DFT results

* ordered Lu$_2$Si$_{0.5}$Ge$_{1.5}$O$_7$ [R-3m, rhombohedral]: WC (remark: doubtful: it includes the strain energy of another functional's geometry) formation energy per atom -2.81 eV per atom
* NaGaSnS$_4$ [I-4, tetragonal]: DFT-r2SCAN directionally averaged hole effective mass (harmonic mean) 0.950 m0
* CaZrSe$_2$ [P6$_3$/mmc, hexagonal]: SevenNet-l3i5 (machine-learned potential) Voigt–Reuss–Hill shear modulus 40.64 GPa, Hill Young's modulus E$_H$ 103.3 GPa, stiffness matrix element C11 111.2 GPa, stiffness matrix element C12 51.21 GPa, stiffness matrix element C13 50.15 GPa, stiffness matrix element C33 156.7 GPa
* rutile tin dioxide, +0.75% (100) biaxial strain: DFT-r2SCAN lattice parameter c 3.232 angstrom, ρ$_{calc}$ 6.832 g/cm^3, average nearest-neighbor distance ⟨d$_{NN}$⟩ 2.062 angstrom, shortest O–neighbor distance in the first coordination shell 2.062 angstrom, maximum distance from O to its first-shell neighbors 2.077 angstrom, relative change in the (100) interplanar spacing -0.953 %; vs experiment: unstrained SnO2 (P42/mnm): a = 4.72, c = 3.17 Å, density 7 g/cm³ (288 to 298 K)
* Ba$_2$Zn$_2$SiPb [P-6m2, hexagonal]: DFT-PBEsol minimum optical phonon frequency ω$_{min}$ at the Γ point (imaginary modes negative) 28.06 1/cm
* Mg$_3$Ca [Fm-3m, cubic], at the lattice parameters of Mg$_3$La: DFT-r2SCAN (remark: doubtful: the k-mesh, or the interpolation on it, may be too coarse) DOS within ~0.2 eV of E$_F$ 0.530 states/eV per atom, mean carrier speed at the Fermi energy 6.786 10⁵ m/s
* CaMgVI6 [P312], +2% biaxial strain in the (0001) plane: HSE06+D3 minimum optical phonon frequency ω$_{min}$ at the Γ point (imaginary modes negative) 44.69 1/cm
* Cu2CdVS2Se2 [Fmm2]: DFT (LDA) DOS within ~0.2 eV of E$_F$ 0.384 states/eV per atom, spin polarisation near the Fermi level 96.57 %, maximum local spin moment 1.007 Bohr magnetons